crystal  symmetry  system  theory  remark  result
ordered Mg0.75Cd0.25Te  P-43m, No. 215  Mg-site Ir (IrMg), atomically ordered alloy  r²SCAN+rVV10  this charge state isn't settled  minimum Ir–Te interatomic distance in charge state +1 2.62 angstrom; Ir dopant offset from the lattice site at q = +1 0.02 angstrom
2H-MoTe2  P63/mmc  Ir on Mo's site  HSE  -  minimum Ir–Te interatomic distance in charge state +1 2.59 angstrom; Ir dopant offset from the lattice site at q = +1 0.37 angstrom; minimum Ir–Te interatomic distance in charge state 0 2.60 angstrom; Ir dopant offset from the lattice site at q = 0 0.36 angstrom; minimum Ir–Te interatomic distance in charge state -1 2.62 angstrom; Ir dopant offset from the lattice site at q = -1 0.31 angstrom